ωB97M-V//ωB97X-D3(BJ) run on gas-phase dissociation AlMe2(PH3)⁻ → AlMe(PH3)⁻ + CH3 (remark: not checked against measurements) finished: ΔE of dissociation at 0 K = 2.77 eV
r2SCAN+rVV10 run on reconstructed clean β-Ga2O3(010) surface after adsorption of 2.9 HBr molecules per nm², 1.37 nm² slab cell finished: E_HOMO of the slab's top half (vs. vacuum level) = -7.39 eV, vacuum-referenced CBM projected on the upper half of the slab = -4.18 eV
HSE06-D3(BJ)//r2SCAN+rVV10 run on YF3(010) facet, reaction Y* + 3 F* + Ga(NMe2)3(g) → Y vacancy + YF2(NMe2)(g) + GaF(NMe2)2(g) at a top Y atom (originally bonded to 8 F), 1.66 nm² slab cell (remark: r2SCAN+rVV10 missed its lab check on which materials etch) finished: total reaction energy per atom removed = 6.61 eV
optB86b-vdW run on bilayer of α-In2Se3-type Ga2S3 (fourfold side up) on α-In2Se3-type Ga2S3 (fourfold side down) in AbBcA AbCcA stacking, stacking written from the bottom layer up, anion sites capitalized (remark: not checked against measurements; sensitive to the choice of valence shells) finished: energy relative to AbBcA BcAaB stacking = 77.96 meV per unit cell, interlayer gap Δz between the interfacial atomic planes = 3.724 angstrom
rev-vdW-DF2 run on Al(CH3)-covered Al/Rh-terminated RhAl(110), slab cell with a surface area of 1.01 nm² finished: work function at an adsorbate density of 1.0 nm⁻² = 4.75 eV, q_Bader per adsorbate (average, 1.0 nm⁻²) = 1.07 e, work function at an adsorbate density of 2.0 nm⁻² = 4.54 eV, q_Bader per adsorbate (average, 2.0 nm⁻²) = 1.07 e, work function at an adsorbate density of 4.0 nm⁻² = 4.25 eV, q_Bader per adsorbate (average, 4.0 nm⁻²) = 1.07 e
ωB97M-V//ωB97X-D3(BJ) run on the gas-phase oxidative addition CoCl2 + H2 → CoH2Cl2 (remark: this method missed its lab check on transition metals' reaction enthalpies; a species has a lower, rearranged form; a species is a high-lying doublet, not what would really form) finished: 298 K reaction enthalpy = 211.4 kJ mol⁻¹, reaction Gibbs energy ΔrG at 100 °C and 1 bar = 251.5 kJ mol⁻¹, reaction Gibbs energy ΔrG at 200 °C and 1 bar = 262.1 kJ mol⁻¹, reaction Gibbs energy ΔrG at 300 °C and 1 bar = 272.8 kJ mol⁻¹, reaction Gibbs energy ΔrG at 400 °C and 1 bar = 283.4 kJ mol⁻¹
r2SCAN run on an O vacancy near the interface of amorphous Al2O3 on amorphous InGaZnO4, 1.6 Å into the amorphous InGaZnO4 from interface 2, total charge +2, reaction: H in the O vacancy + H on a nearby anion → the vacancy + H2 (remark: one path at one site in one model; an end point may not be fully relaxed; the reactants have a lower arrangement; the products have a lower arrangement; not checked against measurements) finished: ΔE = E_final − E_initial = 1.04 eV
ωB97M-V/SMD//B3LYP-D4 run on aqueous Al(OH)2(H2O)-NHAl(OH)2(H2O) + HF + H3O⁺ reaction (Al–N cleavage, AlN cluster model), pathway with the new ligand coordinating to the metal first, 3 additional explicit waters, preformed etchant complex at 1 mol/L (remark: this method missed its lab check; the metal has fewer neighbors than in many solids, so may react far more easily than its film; the metal may hold too few waters; ωB97M-V's barriers on metals are below measured ones; forms with a further bridge, which can be much lower, were left out) finished: ΔG‡ at 25 °C (maximum rise in G from the reactants or any prior minimum) = 77.0 kJ mol⁻¹, log10(k_Eyring/s⁻¹) per bond at 25 °C with 1 mol/L pre-associated etchant = -0.7
rev-vdW-DF2//r2SCAN+rVV10 run on AlMe3 adsorbed on AlN(10-10), with one NH2 on each top Al and one H on each top N, adsorbed as the whole molecule, 1.08 per square nanometre (remark: not checked against measurements; counts from the monomer, though the vapour can be largely dimers) finished: adsorption energy (negative if bound) = -1.23 eV
PBEsol (partly with r2SCAN force constants) + T-matrix and Boltzmann transport run on wurtzite beryllium oxide, Hf-on-Be substitution, 1E20 defects/cc, defect charge +2, free-carrier scattering off (remark: the same calculation in r2SCAN missed its lab check on dopants that give free carriers; the defect's scattering is probably a little low; rough, as a distortion around the defect is nearly unstable) finished: average defect scattering rate of 3 THz phonons from the force-constant difference alone = 5.3 ns⁻¹, average defect scattering rate of 4 THz phonons from the force-constant difference alone = 83 ns⁻¹, average defect scattering rate of 6 THz phonons from the force-constant difference alone = 230 ns⁻¹, average defect scattering rate of 8 THz phonons from the force-constant difference alone = 200 ns⁻¹, average defect scattering rate of 12 THz phonons from the force-constant difference alone = 100 ns⁻¹, average defect scattering rate of 16 THz phonons from the force-constant difference alone = 100 ns⁻¹
r2SCAN+rVV10 run on pyridine adsorbed on hydroxylated monoclinic HfO2(-111), with 2.3 terminal OH, 2.3 bridging OH and 2.3 H2O per nm², adsorbed as the whole molecule, 0.76 per square nanometre finished: minimum N-Hf distance between adsorbate N and surface Hf = 2.48 angstrom
HISS + transition-state theory with r2SCAN prefactors run on amorphous indium gallium zinc oxide (In:Ga:Zn = 3:2:1 in atomic ratio) with interstitial hydrogen, mean over samples (remark: a learned potential made the glass; the activation energy is too high, to judge by measurements) finished: log₁₀ D_eff (cm² s⁻¹) at 100 °C, accounting for trapping in charge state -1, with the Fermi level at the conduction-band minimum = -18.9, log₁₀ D_eff (cm² s⁻¹) at 200 °C, accounting for trapping in charge state -1, with the Fermi level at the conduction-band minimum = -15.2, log₁₀ D_eff (cm² s⁻¹) at 300 °C, accounting for trapping in charge state -1, with the Fermi level at the conduction-band minimum = -12.7, log₁₀ D_eff (cm² s⁻¹) at 400 °C, accounting for trapping in charge state -1, with the Fermi level at the conduction-band minimum = -11.0
r2SCAN+rVV10//rev-vdW-DF2 run on loss of one I atom from adsorbed MoO2I to the Mo(110) surface, leaving MoO2* and I* (remark: the same calculation in rev-vdW-DF2 missed its lab check; a bond is so stretched that an adsorbate may be little more than its pieces) finished: reaction barrier measured from the adsorbed reactant = 0.12 eV
PBEsol run on TiLa3Sb5 in P63/mcm, r2SCAN-optimized geometry (remark: without dispersion, so weakly bound layers or chains may lie too far apart) finished: Sharvin conductance per unit area through the (0001) plane = 0.304 ×10¹⁵ S/m², Sharvin conductance per unit area through the (10-10) plane = 0.140 ×10¹⁵ S/m², Sharvin conductance per unit area through the (11-20) plane = 0.142 ×10¹⁵ S/m², Sharvin conductance per unit area through the (10-11) plane = 0.275 ×10¹⁵ S/m²
r2SCAN+rVV10 run on amorphous Al2O3 with 7.2 OH per nm², (1-ethyl-1,4-cyclohexadiene)(ethylbenzene)ruthenium adsorbed, 1.11 nm² cell (remark: one patch of a glass that a learned potential made; the slab has a lower form) finished: minimum H(molecule)–Al(surface) distance = 2.75 angstrom, Bader charge of the adsorbate = 0.02 e
ωB97X-D3(BJ) run on gas-phase protolysis transition state [Al(CH3)3···CH3CH(CH3)OH]‡ leading to Al(CH3CH(CH3)O)(CH3)2 + CH4, singlet pathway finished: forming H–C bond length = 1.48 angstrom, Mayer bond order of the forming H-C bond = 0.39
r2SCAN ΔSCF run on amorphous form of InGaZnO4, O atom (of those within 4 Å) whose 1s level changes most at an O vacancy holding one H (charge -1; with two electrons trapped on metals) (remark: not checked against measurements; a learned potential made the glass; some sites may ionize in a larger cell; some sites aren't minima in HSE06; some sites include a lasting rearrangement of the glass; most sites are probably less stable than at charge +1) finished: 1σ spread of the O 1s core-level binding-energy shift over 47 sites = 0.49 eV
r2SCAN-D4//ωB97X-D3(BJ) run on electron attachment to an isolated Co(PF3)3 molecule with dissociation into neutral Co(PF3)2 and the PF3⁻ anion (remark: not checked against measurements; the double hybrid and the other functionals disagree) finished: thermodynamic energy threshold E_thr at 0 K = 1.97 eV
CCSD(T)//ωB97X-D3(BJ) run on dissociative electron attachment to gas-phase FeF2(CO) yielding FeF(CO)⁻ + F (remark: not checked against measurements) finished: thermodynamic energy threshold E_thr at 0 K = 3.49 eV
RPBE run on B impurity at the Σ7 (321)[-111] symmetric tilt grain boundary of face-centered cubic Ir, one solute per 0.83 nm² of boundary area (remark: the same calculation in r2SCAN missed its lab check) finished: lowest segregation energy, referenced to an interstitial site in bulk Ir (negative values favour segregation) = -1.49 eV
ωB97M-V/C-PCM//B3LYP-D4 run on the aqueous cleavage of the Si-Si bond of SiH2F-SiH3 (a cluster model of silicon) by F⁻, 3 further explicit waters, etchant at 1 mol/L, associative path (remark: this method missed its lab check; rough, as its top isn't a saddle) finished: ΔG‡ at 25 °C (maximum rise in G from the reactants or any prior minimum) = 64.7 kJ mol⁻¹, log10 of the per-bond transition state theory rate in s⁻¹ at 25 °C in 1 M etchant = 1.5
transition-state theory on rev-vdW-DF2//r2SCAN+rVV10 run on clean Ru(0001), reaction [C5H14NSi]* + Hf(NMe2)4 → NMe2* + [C5H14NSi]Hf(NMe2)3* (Hf(NMe2)4 = tetrakis(dimethylamido)hafnium) at a full inhibitor layer of (dimethylamino)trimethylsilane (bound by SiMe3(NMe2) → SiC5H14N* + ½ H2; 1.9 per nm²), surface cell area 1.57 nm², p = 10 Pa (remark: not checked against measurements; from a constrained structure, not a true saddle; with estimated vibrations) finished: log10(k/s⁻¹) from the adsorbed state at 250 °C = -11.0
r2SCAN+rVV10 on rescaled r2SCAN geometries run on NiAl in Pm-3m, interstitial C, another low site, C next to 2 Al and 4 Ni, 1.43 Å from the nearest ideal Al site (remark: not checked against measurements) finished: energy relative to the most stable r2SCAN site (C with 2 Ni and 4 Al neighbors) excluding zero-point energy = 0.01 eV
ωB97M(2)//PBE0-D3(BJ) run on gas-phase reaction Al(NEtMe)3 + NH3 → Al(NH2)(NEtMe)2 + HNEtMe (remark: not checked against measurements; the saddle lies below the separated products; the reactants first form a complex; the barrier from the reactants' complex may be much higher) finished: ΔH‡ (298 K), one step, relative to separated reactants = -28.1 kJ mol⁻¹